Nb-Al-Sn compound Nb6AlSn (space group Pm-3) by HSE → ΔHf -0.26 eV per atom
In6GaAs6Sb (space group R3m) by r²SCAN → ΔHf -0.34 eV per atom
vanadium hafnium tantalum carbide V3Hf2Ta3C8 (space group P2/m) by GGA-PBEsol → ΔHf -0.67 eV per atom
Tl2PbBr4 (space group C2/m) by vdW-DF3-opt2 (remark: doubtful: it includes the strain energy of another functional's geometry) → ΔHf -1.08 eV per atom
InAlGe2O7 (space group C2/m) by WC (remark: doubtful: it includes the strain energy of another functional's geometry) → ΔHf -1.96 eV per atom
CClN (space group Imm2) by RPA@r2SCAN → ΔHf 0.38 eV per atom
Ni-Au-Cu-Sn compound Ni3AuCu2Sn2 (space group Amm2) by MACE-MPA-0 (machine-learned potential) → ΔHf -0.06 eV per atom
Ca-La-Ir-Zn compound CaLaIrZn (space group Amm2) by TM (remark: doubtful: it includes the strain energy of another functional's geometry) → ΔHf -0.35 eV per atom